Simulation summary

At the PBEsol+DMFT level, CoNiV4Se8 (No. 2) shows a highest long-lived on-site d-electron moment in the paramagnetic (PM) phase of 0.699 Bohr magnetons, a maximum equal-time d-shell moment of 1.985 Bohr magnetons and a QP mass enhancement of 1.798.
According to PBEsol+DMFT, tungsten substituting for molybdenum (next to 12 Al) in Mo2NiAl5 (No. 123) (1 out of 8) has a highest long-lived on-site d-electron moment in the paramagnetic (PM) phase of 0.378 Bohr magnetons and a maximum equal-time d-shell moment of 1.701 Bohr magnetons.
At the PBEsol+DMFT level, Zr2Rh3Ni3 (No. 47) shows a highest long-lived on-site d-electron moment in the paramagnetic (PM) phase of 0.186 Bohr magnetons, a maximum equal-time d-shell moment of 1.217 Bohr magnetons and a QP mass enhancement of 1.452.
At the PBEsol+DMFT level, A15 Mo3Si (Pm-3n) shows a highest long-lived on-site d-electron moment in the paramagnetic (PM) phase of 0.077 Bohr magnetons and a maximum equal-time d-shell moment of 1.739 Bohr magnetons.
At the PBEsol+DMFT level, Zr3Nb2MoN6 (No. 187) shows a highest long-lived on-site d-electron moment in the paramagnetic (PM) phase of 0.139 Bohr magnetons and a maximum equal-time d-shell moment of 1.679 Bohr magnetons.
At the PBEsol+DMFT level, iron substituting for tin in Sc2TiSnN (No. 123) (25% Fe substitution) shows a highest long-lived on-site d-electron moment in the paramagnetic (PM) phase of 0.327 Bohr magnetons and a maximum equal-time d-shell moment of 1.871 Bohr magnetons.
According to PBEsol+DMFT, an In2MnZr2S6(010) slab (No. 12) (10.9 Å thick) (remark: not the ground state) has a highest long-lived on-site d-electron moment in the paramagnetic (PM) phase of 4.734 Bohr magnetons and a maximum equal-time d-shell moment of 4.763 Bohr magnetons.
At the PBEsol+DMFT level, a Co3Al2B2(100) slab (No. 65) (5.8 Å thick) shows a highest long-lived on-site d-electron moment in the paramagnetic (PM) phase of 1.147 Bohr magnetons, a maximum equal-time d-shell moment of 1.644 Bohr magnetons and a QP mass enhancement of 2.216.
According to PBEsol+DMFT, a slab model of the (110) surface of nickel(II) selenide (roughly 9 angstroms thick) has a highest long-lived on-site d-electron moment in the paramagnetic (PM) phase of 0.666 Bohr magnetons, a maximum equal-time d-shell moment of 1.088 Bohr magnetons and a QP mass enhancement of 2.663.
At the PBEsol+DMFT level, VTe5 (Cmcm) shows a highest long-lived on-site d-electron moment in the paramagnetic (PM) phase of 1.448 Bohr magnetons and a maximum equal-time d-shell moment of 2.167 Bohr magnetons.
At the PBEsol+DMFT level, W substituting for Ta in TaCrGaC (P-6m2) (1 in 8) shows a highest long-lived on-site d-electron moment in the paramagnetic (PM) phase of 1.062 Bohr magnetons and a maximum equal-time d-shell moment of 2.230 Bohr magnetons.
According to PBEsol+DMFT, Sc2FeS4 (No. 141) has a highest long-lived on-site d-electron moment in the paramagnetic (PM) phase of 3.366 Bohr magnetons and a maximum equal-time d-shell moment of 3.439 Bohr magnetons.
According to PBEsol+DMFT, the (110) surface of LuFeNO (P4/mmm) (9.2 Å film) has a highest long-lived on-site d-electron moment in the paramagnetic (PM) phase of 3.803 Bohr magnetons and a maximum equal-time d-shell moment of 3.834 Bohr magnetons.
According to PBEsol+DMFT, Hf substituting for Ba (4-fold site) in palmierite-type Ba3Nb2O8 (R-3m) (1 in 6) has a highest long-lived on-site d-electron moment in the paramagnetic (PM) phase of 1.674 Bohr magnetons and a maximum equal-time d-shell moment of 2.029 Bohr magnetons.
According to PBEsol+DMFT, sodium substituting for iron in tetragonal iron disilicide (12.5% Na substitution) has a highest long-lived on-site d-electron moment in the paramagnetic (PM) phase of 0.402 Bohr magnetons and a maximum equal-time d-shell moment of 1.623 Bohr magnetons.
At the PBEsol+DMFT level, CrRh3 (Pm-3m) shows a highest long-lived on-site d-electron moment in the paramagnetic (PM) phase of 1.967 Bohr magnetons and a maximum equal-time d-shell moment of 2.819 Bohr magnetons.
At the PBEsol+DMFT level, CaLa2CrO6 (No. 148) shows a highest long-lived on-site d-electron moment in the paramagnetic (PM) phase of 1.951 Bohr magnetons and a maximum equal-time d-shell moment of 2.285 Bohr magnetons.
According to PBEsol+DMFT, BaCaCuO3 (No. 12) has a highest long-lived on-site d-electron moment in the paramagnetic (PM) phase of 0.112 Bohr magnetons, a maximum equal-time d-shell moment of 0.742 Bohr magnetons and a QP mass enhancement of 1.460.
At the PBEsol+DMFT level, a neutral silver vacancy (next to 12 Ag) in CrAg7 (No. 225) (32 atoms/cell) shows a highest long-lived on-site d-electron moment in the paramagnetic (PM) phase of 4.631 Bohr magnetons and a maximum equal-time d-shell moment of 4.673 Bohr magnetons.
According to PBEsol+DMFT, Mn6Co2Al7Ge (No. 99) (large pair separation) has a highest long-lived on-site d-electron moment in the paramagnetic (PM) phase of 2.594 Bohr magnetons and a maximum equal-time d-shell moment of 2.991 Bohr magnetons.
According to PBEsol+DMFT, the (100) surface of NbNiGe (Pnma) (12.5 Å film) has a highest long-lived on-site d-electron moment in the paramagnetic (PM) phase of 0.297 Bohr magnetons, a maximum equal-time d-shell moment of 1.809 Bohr magnetons and a QP mass enhancement of 1.243.
According to PBEsol+DMFT, Co2Ag2Cu (No. 160) has a highest long-lived on-site d-electron moment in the paramagnetic (PM) phase of 1.568 Bohr magnetons, a maximum equal-time d-shell moment of 1.846 Bohr magnetons and a QP mass enhancement of 5.718.
At the PBEsol+DMFT level, Mg3NbCo8 (No. 156) shows a highest long-lived on-site d-electron moment in the paramagnetic (PM) phase of 0.543 Bohr magnetons and a maximum equal-time d-shell moment of 1.796 Bohr magnetons.
At the PBEsol+DMFT level, arsenic substituting for iron in tetragonal diiron boride (1 out of 16) shows a highest long-lived on-site d-electron moment in the paramagnetic (PM) phase of 1.250 Bohr magnetons and a maximum equal-time d-shell moment of 2.097 Bohr magnetons.
At the PBEsol+DMFT level, CaYNi2As2 (No. 164) shows a highest long-lived on-site d-electron moment in the paramagnetic (PM) phase of 0.055 Bohr magnetons and a maximum equal-time d-shell moment of 0.944 Bohr magnetons.
At the PBEsol+DMFT level, O substituting for N in Co3CdN (Pm-3m) (1 in 7) shows a highest long-lived on-site d-electron moment in the paramagnetic (PM) phase of 0.926 Bohr magnetons and a maximum equal-time d-shell moment of 1.573 Bohr magnetons.
At the PBEsol+DMFT level, a slab model of the (001) surface of PtNi2 (roughly 11 angstroms thick) shows a highest long-lived on-site d-electron moment in the paramagnetic (PM) phase of 0.613 Bohr magnetons, a maximum equal-time d-shell moment of 1.066 Bohr magnetons and a QP mass enhancement of 2.235.
At the PBEsol+DMFT level, HfTiGe (P-62m) shows a highest long-lived on-site d-electron moment in the paramagnetic (PM) phase of 0.137 Bohr magnetons, a maximum equal-time d-shell moment of 1.633 Bohr magnetons and a QP mass enhancement of 1.115.
According to PBEsol+DMFT, NbPtS2Se2 (Cm) has a highest long-lived on-site d-electron moment in the paramagnetic (PM) phase of 0.160 Bohr magnetons, a maximum equal-time d-shell moment of 1.680 Bohr magnetons and a QP mass enhancement of 1.065.
At the PBEsol+DMFT level, orthorhombic gadolinium chromite (remark: not the ground state) shows a highest long-lived on-site d-electron moment in the paramagnetic (PM) phase of 2.882 Bohr magnetons and a maximum equal-time d-shell moment of 3.031 Bohr magnetons.
According to PBEsol+DMFT, CoPdNi2 (No. 156) has a highest long-lived on-site d-electron moment in the paramagnetic (PM) phase of 1.365 Bohr magnetons, a maximum equal-time d-shell moment of 1.808 Bohr magnetons and a QP mass enhancement of 2.911.
According to PBEsol+DMFT, niobium substituting for palladium in B2 MnPd (No. 221) (1 out of 16) has a highest long-lived on-site d-electron moment in the paramagnetic (PM) phase of 3.979 Bohr magnetons and a maximum equal-time d-shell moment of 4.057 Bohr magnetons.